## HfPbGe₂O₈ in #65, lattice fixed to that of HfSnGe₂O₈
DFT-PBEsol results
calculated energy gap: 1.19 eV